DFT results

## tungsten molybdenum telluride W7MoTe16 (Pm)
HSE06 results
crystal density: 8.27 g/cm³
E_compound − E_competing phases: -1 meV per atom

## sodium nickel oxide Na5NiO4 (Pbca)
r2SCAN results
crystal density: 2.82 g/cm³
E_compound − E_competing phases: 60 meV per atom
atomization energy per atom: 3.47 eV/atom

## K-Tl-Bi compound K2TlBi (Fm-3m)
r²SCAN+rVV10 results
crystal density: 5.76 g/cm³
E_compound − E_competing phases: 80 meV per atom
atomization energy per atom: 2.01 eV/atom

## Ba-Ca-Mg-Bi compound Ba3CaMg5Bi6 (P31m)
r2SCAN results
crystal density: 5.71 g/cm³
E_compound − E_competing phases: 21 meV per atom
atomization energy per atom: 2.88 eV/atom

## Lu2CN (R-3m)
r2SCAN results
crystal density: 11.09 g/cm³
E_compound − E_competing phases: 173 meV per atom
atomization energy per atom: 6.34 eV/atom
density of states at the Fermi level: 0.46 per eV per atom

## vanadium iron cobalt silicide VFe4CoSi2 (R3m)
r2SCAN results
crystal density: 7.36 g/cm³
E_compound − E_competing phases: 21 meV per atom
atomization energy per atom: 5.00 eV/atom
density of states at the Fermi level: 0.68 per eV per atom

## lead palladium oxide Pb2Pd3O9 (I23)
r2SCAN results
crystal density: 7.65 g/cm³
E_compound − E_competing phases: 65 meV per atom
atomization energy per atom: 3.75 eV/atom
density of states at the Fermi level: 0.25 per eV per atom

## magnesium zinc oxide MgZn2O3 (P3m1)
r2SCAN results
crystal density: 4.76 g/cm³
E_compound − E_competing phases: 38 meV per atom
atomization energy per atom: 4.24 eV/atom

## CsCl-type PdBe
r2SCAN results
crystal density: 8.62 g/cm³
E_compound − E_competing phases: -42 meV per atom
atomization energy per atom: 4.53 eV/atom
density of states at the Fermi level: 0.46 per eV per atom
experiment: density 8.54 g/cm³ (X-ray density)

## titanium cobalt nickel hydride TiCoNi2H (P4/mmm)
r2SCAN results
crystal density: 7.94 g/cm³
atomization energy per atom: 4.47 eV/atom
density of states at the Fermi level: 0.094 per eV per atom

## Lu5YN4 (R-3m)
r2SCAN results
crystal density: 10.12 g/cm³
E_compound − E_competing phases: 49 meV per atom
atomization energy per atom: 6.10 eV/atom
density of states at the Fermi level: 0.33 per eV per atom

## cesium holmium telluride CsHo2Te3 (R3m)
PBEsol results
crystal density: 6.95 g/cm³
density of states at the Fermi level: 0.27 per eV per atom

## HfSiTe (P4/nmm)
r2SCAN results
crystal density: 8.04 g/cm³
E_compound − E_competing phases: -9 meV per atom
atomization energy per atom: 5.23 eV/atom
density of states at the Fermi level: 0.21 per eV per atom
experiment: density 8.47 g/cm³ (calculated from lattice parameters)

## radium nickel oxide RaNiO3 (R-3m)
r²SCAN+U results
crystal density: 8.24 g/cm³
E_compound − E_competing phases: 104 meV per atom

## lithium nickel oxide LiNi3O4 (Pm-3m)
r²SCAN+U results
crystal density: 5.95 g/cm³
E_compound − E_competing phases: 64 meV per atom
density of states at the Fermi level: 0.22 per eV per atom

## TiNb2SbTe6 (Fmm2)
r2SCAN results
crystal density: 7.68 g/cm³
E_compound − E_competing phases: 57 meV per atom
atomization energy per atom: 3.90 eV/atom

## cadmium antimonide CdSb2 (P2_1/c)
r²SCAN+rVV10 results
crystal density: 5.58 g/cm³
E_compound − E_competing phases: 30 meV per atom
atomization energy per atom: 2.31 eV/atom

## K2GeH2 (P-1)
r2SCAN results
crystal density: 1.68 g/cm³
E_compound − E_competing phases: 129 meV per atom
atomization energy per atom: 2.18 eV/atom
density of states at the Fermi level: 0.26 per eV per atom

## Ta-Nb-Ni compound TaNbNi6 (P4/mmm)
r2SCAN results
crystal density: 10.80 g/cm³
E_compound − E_competing phases: 4 meV per atom
atomization energy per atom: 5.60 eV/atom
density of states at the Fermi level: 0.37 per eV per atom

## calcium beryllium germanide CaBeGe (P-6m2)
PBEsol results
crystal density: 3.55 g/cm³
density of states at the Fermi level: 0.39 per eV per atom

## Sc5O4N (I4/m)
r2SCAN results
crystal density: 4.53 g/cm³
E_compound − E_competing phases: 44 meV per atom
density of states at the Fermi level: 0.36 per eV per atom

## Ni2(SeO3)ClF (P2_12_12_1)
r2SCAN results
crystal density: 4.67 g/cm³
E_compound − E_competing phases: 54 meV per atom
atomization energy per atom: 4.02 eV/atom

## GeSi2 (P-3m1)
r²SCAN+rVV10 results
crystal density: 3.43 g/cm³
E_compound − E_competing phases: 8 meV per atom
atomization energy per atom: 4.56 eV/atom

## NaCuAl4As2 (R-3m)
r2SCAN results
crystal density: 3.71 g/cm³
atomization energy per atom: 3.57 eV/atom
density of states at the Fermi level: 0.12 per eV per atom

## YIn5As6 (Cm)
r2SCAN results
crystal density: 5.23 g/cm³
E_compound − E_competing phases: 129 meV per atom
atomization energy per atom: 3.28 eV/atom

## Cs3AsTe3 (C2/c)
r²SCAN+rVV10 results
crystal density: 4.62 g/cm³
E_compound − E_competing phases: 8 meV per atom
atomization energy per atom: 2.79 eV/atom

## Ag2CdGeS4 (Pna2_1)
r2SCAN results
crystal density: 4.76 g/cm³
E_compound − E_competing phases: -14 meV per atom
atomization energy per atom: 3.26 eV/atom
experiment: density 4.827 g/cm³ (orthorhombic, Pna2_1, X-ray density)

## BS (P2/m)
r2SCAN results
crystal density: 2.58 g/cm³
E_compound − E_competing phases: 51 meV per atom
atomization energy per atom: 5.00 eV/atom

## Sc2TeS (R3m)
r2SCAN results
crystal density: 4.91 g/cm³
E_compound − E_competing phases: 41 meV per atom
atomization energy per atom: 5.04 eV/atom
density of states at the Fermi level: 0.12 per eV per atom

## rubidium chromium nitride RbCrN2 (Fd-3m)
PBEsol results
crystal density: 4.22 g/cm³
E_compound − E_competing phases: -122 meV per atom
density of states at the Fermi level: 0.41 per eV per atom

## K-Au-Ga compound KAu8Ga14 (P-3m1)
r2SCAN results
crystal density: 9.18 g/cm³
E_compound − E_competing phases: 32 meV per atom
atomization energy per atom: 3.18 eV/atom
density of states at the Fermi level: 0.30 per eV per atom

## rubidium cobalt telluride RbCoTe2 (P-3m1)
r2SCAN results
crystal density: 5.97 g/cm³
atomization energy per atom: 2.96 eV/atom